{"compound": "hexagonal SrIn5", "space_group": "P6/mmm", "system": "neutral strontium-on-indium antisite defect (SrIn) (14-fold site), periodic cell with 36 atoms", "method": "HISS", "remark": "doubtful", "mean density of states in a window of roughly ±0.4 eV centred on EF [states/eV per atom]": 0.469}
{"compound": "monoclinic Sc4AsSb2Bi", "space_group": "P2/m", "method": "WC", "mean density of states in a window of roughly ±0.4 eV centred on EF [states/eV per atom]": 0.217}
{"compound": "orthorhombic CuAlSnSe4", "space_group": "Imma", "method": "DFT-HSE06", "computed width of the largest electronic gap close to EF [eV]": 0.805, "computed HOMO-LUMO gap [eV]": 0.805, "lab value": "CuAlSnSe4 (tetragonal): band gap = 1.9 eV"}
{"compound": "CuInTe2", "space_group": "I-42d", "system": "Bi substituting for Te, 1 in 16", "method": "DFT-r2SCAN", "remark": "doubtful: the k-mesh, or the interpolation on it, may be too coarse", "unit cell dimension a [Å]": 6.253, "c lattice constant [Å]": 12.47}
{"compound": "tetragonal NiAu4", "space_group": "I4/m", "system": "(110) surface plane, t_film = 8.9 Å", "method": "AM05", "work function φ [eV]": 4.99}
{"compound": "monoclinic Sr2Cu", "space_group": "C2/m", "system": "(010) surface plane, t_film = 8.6 Å", "method": "vdW-DF3-opt2", "work function φ [eV]": 2.93}
{"compound": "trigonal SbSe", "space_group": "P-3m1", "method": "HSE06+D3(BJ)", "computed HOMO-LUMO gap [eV]": 0.000}
{"compound": "orthorhombic Cs3RbIr2Cl2Br10", "space_group": "Pmm2", "method": "PET-OMat-S (machine-learned potential)", "bulk modulus B [GPa]": 9}
{"compound": "tetragonal Ir2InGa", "space_group": "P4/mmm", "method": "DFT (LDA)", "mean density of states in a window of roughly ±0.2 eV centred on EF [states/eV per atom]": 0.328, "average electron speed at the Fermi level [10⁵ m/s]": 7.367}
{"compound": "In4Al2P3As3", "space_group": "Pmm2", "system": "neutral In vacancy (site 4 of 4), 24-atom cell, from the pure elements", "method": "r²SCAN+D3(BJ)", "E_f [eV]": 3.22}
{"compound": "Mn2AuC", "space_group": "R-3m", "method": "BEEF-vdW", "computed band gap Eg [eV]": 0.00}
{"compound": "Li6S2Se", "space_group": "C2/m", "system": "As substituting for S, 1 in 8", "method": "DFT-r2SCAN", "net μ_spin per cell [μ_B]": 0.999, "highest spin moment of any atom [μ_B]": 0.335}
{"compound": "monoclinic PtTa2S6", "space_group": "C2/m", "method": "r²SCAN+D3(BJ)", "formation energy from the elements [eV per atom]": -1.07}
{"compound": "orthorhombic Au6Ag2Ge", "space_group": "Cmmm", "system": "neutral silver-on-gold antisite defect (AgAu) (next to 2 Ag, 7 Au and 2 Ge), periodic cell with 27 atoms", "method": "DFT-r2SCAN", "average outward displacement of the defect's nearest neighbors [Å]": -0.016}
{"compound": "monoclinic USbAsO6", "space_group": "Cm", "system": "2D sheet, 1 monolayer", "method": "rVV10", "remark": "doubtful", "E_vac − E_CBM [eV]": 4.36}
{"compound": "tetragonal Ni4CuAl5", "space_group": "P4/mmm", "method": "DFT-HSE06", "computed band gap Eg [eV]": 0.00}
{"compound": "monoclinic SrSe2", "space_group": "C2/c", "method": "DD-RSH-CAM", "computed width of the largest electronic gap close to EF [eV]": 1.599, "computed HOMO-LUMO gap [eV]": 1.599}
{"compound": "monoclinic Ni2PtF8", "space_group": "C2/m", "system": "(100) surface plane, t_film = 9.2 Å", "method": "r²SCAN+rVV10", "remark": "not the ground state; doubtful: it includes the strain energy of another functional's geometry", "surface energy per unit area [J m⁻²]": 0.70}
{"compound": "trigonal Al4PAs3", "space_group": "P3m1", "method": "DFT-PBEsol", "hole effective mass (harmonic mean over directions) [mₑ]": 0.315, "isotropic shear modulus μ (Hill approximation) [GPa]": 39.49, "Hill-averaged Young's modulus [GPa]": 100.9, "single-crystal elastic constant C11 [GPa]": 134.1, "single-crystal elastic constant C12 [GPa]": 52.88}
{"compound": "monoclinic Ga7AlP3As5", "space_group": "Cm", "system": "nitrogen atom occupying a phosphorus lattice site (NP) (site 3 of 3), 1 of 6 replaced", "method": "DFT-PBEsol", "substitutional energy [eV]": 0.68}
{"compound": "tetragonal Nb4Mo3Cr", "space_group": "P4/mmm", "method": "optB88-vdW", "mean density of states in a window of roughly ±0.4 eV centred on EF [states/eV per atom]": 0.796}
{"compound": "tetragonal Ni3ZnAl2", "space_group": "P4/mmm", "system": "(110) surface plane, t_film = 4.1 Å", "method": "HISS", "remark": "doubtful", "work function φ [eV]": 4.65}
{"compound": "Al4Zr2C5", "space_group": "C2/m", "system": "S substituting for C (next to 6 Zr), 1 in 15", "method": "DFT-r2SCAN", "unit cell dimension a [Å]": 5.839, "b-axis lattice constant [Å]": 3.371, "c lattice constant [Å]": 13.93, "mean dopant-site bond length (CN = 6) [Å]": 2.536, "relative change in volume per atom [%]": 2.579}
{"compound": "hexagonal Ru2CoCu", "space_group": "P-6m2", "system": "(11-20) surface plane, t_film = 6.5 Å", "method": "DFT-r2SCAN", "average nearest-neighbor distance [Å]": 2.478, "vertical distance between the film's topmost and bottommost nuclei [Å]": 5.076, "minimum interatomic distance [Å]": 2.447}